Computed values

- pentatitanium trisilicide (P6_3/mcm, no. 193), argon interstitial migration, highest-lying saddle-point configuration for argon migration in the [001] direction, 3-fold coordinated by titanium: r2SCAN shortest Ar-Ti distance 2.26 Å, distance of Ar from the nearest ideal Ti site 1.86 Å, length of Ar's hop 2.56 Å